Computed values

We ran DFT (PBEsol) on the (001) surface of protactinium carbide PaC2 [I4/mmm, tetragonal] (12.2 Å slab) and found that its surface energy is 1.75 J/m2.
When a Fe dopant on a Co site in cobalt nickel silicide Co2NiSi6 [P-3m1, trigonal] (1 in every 8 substituted) is calculated with DFT-LDA (remark: doubtful), the substitution energy is 0.46 eV.